Simulation summary

W5VN6 in P3m1 / rev-vdW-DF2 / density of states within about 0.4 eV of the Fermi level: 0.699 states/eV per atom
TaTiPt10 in Pmmm / PBEsol / density of states within about 0.4 eV of the Fermi level: 0.740 states/eV per atom
SnGe in Pmma, orthorhombic / LDA / density of states within about 0.4 eV of the Fermi level: 0.112 states/eV per atom / shear modulus (Hill average): 29.61 GPa / Young's modulus (Hill average): 75.19 GPa / Poisson's ratio (Hill average): 0.270 / Vickers hardness (empirical estimate): 4.471 GPa / longitudinal speed of sound in a polycrystal: 4.097 km/s
Zr8C4O in P-4m2, +0.5% biaxial strain in the (001) plane / r²SCAN / density of states within about 0.4 eV of the Fermi level: 0.483 states/eV per atom / energy relative to the unstrained cell: 0.909 meV/atom / mean in-plane stress, positive in tension: 1.873 GPa
PbCuF6 in P-31c, trigonal / PBEsol / density of states within about 0.4 eV of the Fermi level: 0.277 states/eV per atom / spin polarisation near the Fermi level: -96.47 % / largest spin moment on one atom: 0.778 μB
In4Cu9 in P-43m, cubic, P = 10 GPa / PBEsol / density of states within about 0.4 eV of the Fermi level: 0.178 states/eV per atom
Al7Ag2LaCa2 in R-3m, rhombohedral / TPSS / density of states within about 0.4 eV of the Fermi level: 0.410 states/eV per atom
MnAl in Imma, no spin / AM05 / density of states within about 0.4 eV of the Fermi level: 1.323 states/eV per atom
InSb (indium antimonide) in Pmna, orthorhombic, uniaxial strain ε = +1.5% along [001] / LDA / density of states within about 0.4 eV of the Fermi level: 0.529 states/eV per atom
Ni2MgO5 in Cmcm, orthorhombic, AFM stacking of FM (110) layers / GAM / density of states within about 0.4 eV of the Fermi level: 0.470 states/eV per atom / largest spin moment on one atom: 1.013 μB
HgSn2PbTe4 in Imma, orthorhombic, Imma configuration, 62% heteroatomic pairs / HSE06 / density of states within about 0.4 eV of the Fermi level: 0.247 states/eV per atom
Ta6O in C2/m, monoclinic / HSE06 / density of states within about 0.4 eV of the Fermi level: 0.410 states/eV per atom
Ni2CoSb8 in P-1, triclinic / AM05 / density of states within about 0.4 eV of the Fermi level: 0.494 states/eV per atom
Al6N3P2As in Pmm2, orthorhombic / TPSS / density of states within about 0.4 eV of the Fermi level: 0.143 states/eV per atom
As2S3O2 in C2/c, monoclinic / rev-vdW-DF2 (remark: doubtful) / density of states within about 0.4 eV of the Fermi level: 0.323 states/eV per atom
Sn5Co2Y4 in C2/m, monoclinic, under biaxial strain of +1% in the (010) plane / HSE06 / density of states within about 0.4 eV of the Fermi level: 0.435 states/eV per atom / energy relative to the unstrained cell: 2.153 meV/atom / mean in-plane stress, positive in tension: 1.432 GPa
Sn4SSe6Te in P3m1 / LDA / density of states within about 0.4 eV of the Fermi level: 0.170 states/eV per atom
Ni2Pd4Au3In3 in P3m1, on the lattice of Ni2Pd4Cu3In3 / rSCAN / density of states within about 0.4 eV of the Fermi level: 0.468 states/eV per atom
AlIrO4 in I41md, tetragonal / PBEsol / density of states within about 0.4 eV of the Fermi level: 0.336 states/eV per atom
Sn6Pd4AuCo in P-3m1, trigonal / SG4 / density of states within about 0.4 eV of the Fermi level: 0.494 states/eV per atom
IrHfSb in P4/nmm, tetragonal / PBEsol (remark: doubtful) / density of states within about 0.4 eV of the Fermi level: 0.353 states/eV per atom
In2Ni5 in Cccm, orthorhombic / HSE06 / density of states within about 0.4 eV of the Fermi level: 0.454 states/eV per atom
Cu7S5SeTe in R3m, at 3 GPa / WC / density of states within about 0.4 eV of the Fermi level: 0.721 states/eV per atom
MnGeSb2O8 in Cmmm, orthorhombic / r²SCAN (remark: not the ground state) / density of states within about 0.4 eV of the Fermi level: 0.120 states/eV per atom / spin polarisation near the Fermi level: 83.23 % / shear modulus (Hill average): 96.95 GPa / Young's modulus (Hill average): 250.4 GPa / largest spin moment on one atom: 4.203 μB / Poisson's ratio (Hill average): 0.291